First-principles data

N12 predicts that ordered Mg0.25Cd0.25Zn0.5O (Cmmm, orthorhombic) ([010], [001] shear strain component = +2.25%) has a min. optical phonon freq. at Γ (imag. as negative) of -40.38 cm⁻¹.
r2SCAN+D3(BJ) predicts that ordered BiSbS0.5Se0.5Te2 (Cm, monoclinic) (ε_[001] = -2%, uniaxial) has a min. optical phonon freq. at Γ (imag. as negative) of 31.77 cm⁻¹.
r²SCAN gives Ga2Hf (Cmcm, orthorhombic) a min. optical phonon freq. at Γ (imag. as negative) of 72.39 cm⁻¹.
PET-MAD-S 1.6 (machine-learned potential) predicts that Cu2HgSiSe2Te2 (Fmm2) has a min. optical phonon freq. at Γ (imag. as negative) of 31.75 cm⁻¹.